First-principles data

We ran r2SCAN meta-GGA on Li3O (space group Pm-3m) and found that its calculated density is 1.10 g/cm3, its crystal binding energy relative to isolated atoms is 3.21 eV atom⁻¹ and its density of states at the Fermi level is 0.118 per eV per atom. When Fe17K13O32 (space group I-4) is calculated with r²SCAN+U, the calculated density is 3.32 g/cm3 and the energy above the convex hull of competing phases is 46 meV per atom. When TiSb2O7 (space group P21212) (no spin) is calculated with r²SCAN+rVV10, the calculated density is 6.04 g/cm3 and the crystal binding energy relative to isolated atoms is 5.09 eV atom⁻¹. We ran LAK on K4RbCsP2 (space group R-3m) and found that its calculated density is 2.82 g/cm3 and its energy above the convex hull of competing phases is 19 meV per atom. When TiSeF8 (space group P2_1/c) (no spin) is calculated with r²SCAN+rVV10, the calculated density is 3.24 g/cm3 and the crystal binding energy relative to isolated atoms is 4.22 eV atom⁻¹. We ran r2SCAN meta-GGA on Nb2BaKO6 (space group Fm-3m) and found that its calculated density is 5.73 g/cm3, its energy above the convex hull of competing phases is -3 meV per atom, its crystal binding energy relative to isolated atoms is 6.26 eV atom⁻¹ and its density of states at the Fermi level is 0.19 per eV per atom. When PbPdNd2 (space group I4/mcm) is calculated with r2SCAN meta-GGA, the calculated density is 8.90 g/cm3, the energy above the convex hull of competing phases is 72 meV per atom and the density of states at the Fermi level is 0.70 per eV per atom. When Rh2S3 (space group R-3) is calculated with r2SCAN meta-GGA, the calculated density is 5.77 g/cm3, the energy above the convex hull of competing phases is 73 meV per atom and the crystal binding energy relative to isolated atoms is 4.48 eV atom⁻¹. Measurements on Rh2S3 (Pbcn) find a cohesive energy of 4.61 eV per atom. Measurements on Rh2S3 (orthorhombic, Pbcn) find a density of 6.4 g/cm³. We ran r²SCAN+U on Fe6Cu8Sr2O15 (space group C2) and found that its calculated density is 4.79 g/cm3 and its energy above the convex hull of competing phases is 57 meV per atom. When TiAl2InO6 (space group R-3) is calculated with r²SCAN+U, the calculated density is 4.36 g/cm3 and the energy above the convex hull of competing phases is 74 meV per atom. We ran r²SCAN+rVV10 on Ru3YP4 (space group Pnnm) and found that its calculated density is 6.62 g/cm3, its energy above the convex hull of competing phases is 415 meV per atom, its crystal binding energy relative to isolated atoms is 5.39 eV atom⁻¹ and its density of states at the Fermi level is 0.70 per eV per atom. We ran r2SCAN meta-GGA on TiSi3 (space group P4/nmm) and found that its calculated density is 3.70 g/cm3, its energy above the convex hull of competing phases is 226 meV per atom, its crystal binding energy relative to isolated atoms is 4.86 eV atom⁻¹ and its density of states at the Fermi level is 0.47 per eV per atom. When InFeCa (space group P2/m) is calculated with r2SCAN meta-GGA, the calculated density is 5.09 g/cm3, the energy above the convex hull of competing phases is 64 meV per atom, the crystal binding energy relative to isolated atoms is 3.38 eV atom⁻¹ and the density of states at the Fermi level is 0.45 per eV per atom. We ran r2SCAN meta-GGA on AlAg3Ge2 (space group Imma) and found that its calculated density is 7.27 g/cm3, its energy above the convex hull of competing phases is 49 meV per atom, its crystal binding energy relative to isolated atoms is 3.32 eV atom⁻¹ and its density of states at the Fermi level is 0.21 per eV per atom. When IrCo2B (space group Pnma) is calculated with r2SCAN meta-GGA, the calculated density is 12.91 g/cm3, the energy above the convex hull of competing phases is 23 meV per atom, the crystal binding energy relative to isolated atoms is 5.82 eV atom⁻¹ and the density of states at the Fermi level is 0.71 per eV per atom. When CrHo2O2S4 (space group P2_1/m) is calculated with r²SCAN+rVV10, the calculated density is 5.59 g/cm3, the energy above the convex hull of competing phases is 150 meV per atom and the density of states at the Fermi level is 0.21 per eV per atom. We ran r2SCAN meta-GGA on SrAlO2F (space group P1) and found that its calculated density is 3.81 g/cm3, its energy above the convex hull of competing phases is 65 meV per atom and its crystal binding energy relative to isolated atoms is 5.93 eV atom⁻¹. We ran r²SCAN+rVV10 on InNbFe2 (space group Fm-3m) and found that its calculated density is 8.80 g/cm3, its crystal binding energy relative to isolated atoms is 4.80 eV atom⁻¹ and its density of states at the Fermi level is 0.356 per eV per atom. We ran r2SCAN meta-GGA on GeRu2O5 (space group Pmn2_1) and found that its calculated density is 7.20 g/cm3, its energy above the convex hull of competing phases is 82 meV per atom and its crystal binding energy relative to isolated atoms is 5.11 eV atom⁻¹. We ran r²SCAN+rVV10 on NbTaAg2Te5 (space group P-1) and found that its calculated density is 7.91 g/cm3, its energy above the convex hull of competing phases is 42 meV per atom, its crystal binding energy relative to isolated atoms is 4.09 eV atom⁻¹ and its density of states at the Fermi level is 0.38 per eV per atom. We ran r²SCAN+rVV10 on Zn3Sb2P4 (space group Pc) and found that its calculated density is 4.57 g/cm3, its energy above the convex hull of competing phases is 59 meV per atom and its crystal binding energy relative to isolated atoms is 2.93 eV atom⁻¹. When Fe2Ge (space group Pbcm) is calculated with r2SCAN meta-GGA, the calculated density is 8.04 g/cm3, the crystal binding energy relative to isolated atoms is 4.36 eV atom⁻¹ and the density of states at the Fermi level is 0.638 per eV per atom. We ran r2SCAN meta-GGA on CaMgRh2O5 (space group Pnma) and found that its calculated density is 6.05 g/cm3, its energy above the convex hull of competing phases is 31 meV per atom and its crystal binding energy relative to isolated atoms is 5.13 eV atom⁻¹. We ran r2SCAN meta-GGA on HfIn2O5 (space group P2_1/c) and found that its calculated density is 8.06 g/cm3, its energy above the convex hull of competing phases is 60 meV per atom and its crystal binding energy relative to isolated atoms is 5.69 eV atom⁻¹. When NbCa6O8 (space group Fm-3m) is calculated with r2SCAN meta-GGA, the calculated density is 3.58 g/cm3, the energy above the convex hull of competing phases is 53 meV per atom and the crystal binding energy relative to isolated atoms is 5.92 eV atom⁻¹. We ran r2SCAN meta-GGA on BaB2 (space group P63/mmc) and found that its calculated density is 3.75 g/cm3, its crystal binding energy relative to isolated atoms is 5.05 eV atom⁻¹ and its density of states at the Fermi level is 0.056 per eV per atom. When VNbS3 (space group P-1) is calculated with r²SCAN+rVV10, the calculated density is 4.60 g/cm3, the energy above the convex hull of competing phases is 29 meV per atom, the crystal binding energy relative to isolated atoms is 5.53 eV atom⁻¹ and the density of states at the Fermi level is 0.18 per eV per atom. We ran r²SCAN+U on Zn2FeScO5 (space group Pmc21) and found that its calculated density is 4.97 g/cm3. When V2Hf6Ge (space group P6_3/mmc) is calculated with r2SCAN meta-GGA, the calculated density is 11.58 g/cm3, the energy above the convex hull of competing phases is 142 meV per atom, the crystal binding energy relative to isolated atoms is 5.81 eV atom⁻¹ and the density of states at the Fermi level is 0.79 per eV per atom. When Al3NiGe3 (space group R3m) is calculated with r2SCAN meta-GGA, the calculated density is 4.54 g/cm3, the energy above the convex hull of competing phases is 86 meV per atom, the crystal binding energy relative to isolated atoms is 4.02 eV atom⁻¹ and the density of states at the Fermi level is 0.18 per eV per atom. We ran r²SCAN+rVV10 on Sn2GeAs4 (space group P-1) and found that its calculated density is 5.43 g/cm3, its energy above the convex hull of competing phases is 32 meV per atom and its crystal binding energy relative to isolated atoms is 3.37 eV atom⁻¹. When AuO (space group Pbam) is calculated with r²SCAN+U, the calculated density is 10.71 g/cm3.